K2PbSnGeSe4 in Cm by r2SCAN → energy of mixing from K2PbSn2Se4 and K2PbGe2Se4 in the C2/m structure -3.142 meV/atom
(11-20) Al3 As1 Ga1 Sb3 surface in P3m1, 8.5 Å thick layer by HSE06 → computed smallest direct gap 1.968 eV
(001) Pt4 Sn1 surface in Imma, 22.0 Å thick layer by HSE06 → computed band gap 0.00 eV
(110) Ir4 Ru1 Y5 surface in P4/mmm, 7.2 Å thick layer by HSE06 → work function 3.85 eV
Si11C in Pmm2, Bi substituting for Si (site 5 of 7), 1 in 44 by vdW-DF-cx (remark: doubtful: it includes the strain energy of another functional's geometry) → substitution energy 1.59 eV
Bi2 Cs2 O5 in P1 by mTASK (remark: doubtful) → hole mass (harmonic mean over directions) 1.282 m_e
TiAl3-type Pd3In in I4/mmm, Al substituting for In, 1 in 8 by HSE06 → density of states within about 0.4 eV of the Fermi level 0.287 states/eV per atom
Ge9Si5 in Cm, Al substituting for Ge (site 2 of 9), 1 in 27 by PET-MAD-S 1.6 (machine-learned potential) → substitution energy 0.11 eV
ordered In<sub>0.75</sub>Ga<sub>0.25</sub>Se in Cm, atomically thin sheet, 2L by HSE06+D3(BJ) (remark: doubtful) → ionization energy 5.98 eV
Cs1 H1 Se1 in R3m by PET-OMat-S (machine-learned potential) (remark: without LO-TO splitting) → highest zone-center phonon frequency 2298 cm-1
Br7 Nb3 S1 in P3m1, atomically thin sheet, 1L nanosheet by TASK (remark: doubtful) → electron affinity 4.92 eV
Ag1 Rh2 Si1 in P4/mmm, gallium incorporated on the silicon sublattice (Ga<sub>Si</sub>), on 1 of 8 sublattice sites by r2SCAN → density of states within about 0.4 eV of the Fermi level 0.472 states/eV per atom
(010) Ag2 Hg1 S3 Si1 Te1 surface in Cm, 7.9 Å thick layer by PBEsol → surface energy 0.26 J/m2
(100) Ga2 La1 Pd1 Zn1 surface in I-4m2, 8.7 Å thick layer by HSE06 → work function 3.54 eV
Al1 Cu3 Ga1 Y2 in Cm by PET-MAD-S 1.6 (machine-learned potential) → formation energy -0.40 eV/atom
Pb3Sn2S4Se in I4mm, (100) surface, 8.3 Å film by r2SCAN → surface energy 0.18 J/m2